DFT results

| compound | symmetry | method | remark | enthalpy of formation [eV per atom] |
|---|---|---|---|---|
| W$_2$Ti$_2$Si$_3$Ge | Pm | HSE06 | doubtful: it includes the strain energy of another functional's geometry | -0.22 |